First-principles data

Q: What does BEEF-vdW on rev-vdW-DF2 geometries give for an ordered monolayer of the sulfonic acid C6H6O3S (R-SO3H → RSO3* + H*, R = phenyl, H* on a surface anion) on clean wurtzite ZnO(10-10) (remark: not checked against measurements; a small difference, which magnifies errors)?
A: The reaction energy per additional molecule as coverage goes from 2.39 to 2.98 nm⁻² (negative if favourable) is -2.8 eV and the reaction energy per additional molecule as coverage goes from 2.98 to 3.98 nm⁻² (negative if favourable) is -1.6 eV.

Q: What does r2SCAN on HSE06 geometries give for an interstitial manganese atom (Mn_i) in zinc-blende SiGe (an ordered alloy, charge 0, spin 3/2, about C3v symmetry, nucleus: Si with 4 Ge at 2.40 Å, 9.91 Å from the atom with the most spin, mean of 3 alike) (remark: the ground state is unsure)?
A: The ∫(ρ↑ − ρ↓) dV over the atom's Voronoi cell is -0.001 electrons.

Q: What does r2SCAN meta-GGA give for an In atom (bonded to 5 O; 3.73 Å from the defect) at an O vacancy (charge +2; the missing O was bonded to 1 In and 2 Ga; nearest metals In at 2.4 Å, Ga at 2.9 Å, In at 3.3 Å, Ga at 3.4 Å and Ga at 3.5 Å) in amorphous indium gallium oxide with an atomic In:Ga ratio of 1:1 (remark: not checked against measurements; a learned potential made the glass; includes a lasting rearrangement of the glass; without the cell's charged background, about 0.2 eV higher per unit of positive charge; with the core hole its sign may differ)?
A: The In 1s binding energy shift in the initial-state approximation, relative to the In mean in the pristine film is 0.10 eV and the initial-state chemical shift of the In 1s XPS binding energy from the same atom's defect-free value is 0.06 eV.

Q: What does ωB97X-D3(BJ) give for the NbF5 + CH3CH2OH → Nb(CH3CH2O)F4 + HF TS (protolysis, gas phase) (singlet reaction channel)?
A: The modulus of the imaginary frequency ω‡ is 449 cm^-1 and the Hirshfeld fragment charge (first reactant) is -0.08 e.